First-principles data

| Formula | Case | Theory | Mean atomic charge of Er from Bader analysis [e] | Mean atomic charge of Hf from Bader analysis [e] | Mean atomic charge of O from Bader analysis [e] |
|---|---|---|---|---|---|
| erbium-doped HfO2, monoclinic P21/c polymorph, 6.25% cation-site substitution, 1.56% of O sites vacant as compensation | clamped to the polar phase's (001) plane at -2% biaxial strain, in its own lowest orientation, one quasi-random Hf30Er2O63 cell | r2SCAN+rVV10 | 2.19 | 2.71 | -1.36 |